Simulation summary

Formula; System; Theory; Remark; Stable charge state q at EF = EV (amorphous ZrO₂) [e]; Stable charge state with the Fermi level at the conduction band minimum of a-ZrO₂ [e]
oxygen vacancy (V_O) close to the interface between amorphous ZrO₂ and amorphous Al₂O₃; 0.1 Å deep in a-Al₂O₃, measured from interface 1; TASK; "one site in one model; shallow levels aren't counted; the defect moves or rebonds away from this site; a lower structure may be missing"; 2; 1